amorphous InGaZnO4, hydroxyl's O at interstitial H (charge +1) | HSE06 on r2SCAN geometries (remark: such values missed their lab check; a learned potential made the glass; some sites aren't minima in HSE06; some sites include a lasting rearrangement of the glass) | mean magnitude of the ¹⁷O quadrupolar coupling constant C_Q over the 11 sites coordinated by 1 In and 2 Zn: 5.11 MHz